crystal	system	theory	mean internuclear distance r of the bonds taking part in the stretch [Å]
OH-terminated α-cristobalite SiO2(101) with 4.9 single Si-OH groups per nm²	band of the Si-O stretch of OH bonded to Si (mixed with the bend of OH bonded to Si; antisymmetric Si-O stretch of OH bonded to Si; 5 modes per cell) at the reacting site before the step Si-O-H* + HfCl4 → Si-O-HfCl3* + HCl (earlier: SiCl4 binds at O-H and loses Cl as HCl, then H2O replaces the grafted group's Cl with OH, releasing HCl (three times)), computational cell 1.6 nm² in area	PBEsol	1.640